- Cu (space group #225), pair of substitutional Al and Mo atoms on the Cu sublattice, 2.64 Å pair in a 108-site cell, parent sites 2.53 Å apart, 4 host atoms common to both first shells: DFT (r2SCAN) (remark: this method missed its lab check on indium's pairs in Cu and Ag) binding energy of the complex (positive if association is favoured) 0.090 eV
- Mo (space group #229), pair of substitutional Cu and S atoms on the Mo sublattice, 108-atom host supercell: PBEsol on rescaled r2SCAN geometries (remark: the same calculation in r2SCAN missed its lab check on indium's pairs in Cu and Ag) binding energy Eb in the most energetically favorable arrangement identified (positive values indicate attraction) 0.278 eV
- Ru (space group P63/mmc), Ti-S pair (Ti on Ru's site and S on Ru's site), 96-site supercell, 3.26 Å apart, on lattice sites 3.79 Å apart, sharing 4 host neighbours: DFT (r2SCAN) (remark: this method missed its lab check on indium's pairs in Cu and Ag; may not be converged with the k-mesh) binding energy of the complex (positive if association is favoured) 0.031 eV